First-principles data

formula; system; method; remark; infrared intensity (per cell, summed over both in-plane directions) [km/mol]
α-cristobalite SiO2(101) with a single-silanol density of 4.9 nm⁻²; "band of the rock of CH3 bonded to Si (mixed with the antisymmetric Si-C stretch of CH3 bonded to Si; motion of the slab's own bonds; the 3rd highest in wavenumber of 3 such; 2 modes per cell) at the reacting site before the step O-SiMe3* + ZrCp(NMe2)3 → O-Zr(C5H5)(NMe2)2* + SiMe3(NMe2) (earlier: SiMe3(NMe2) binds at O-H and loses NMe2 as HNMe2), supercell cross-section 1.6 nm²"; PBEsol; "not checked against measurements; less sure, as it couples to atoms that were held; rough, from few k-points"; 6.3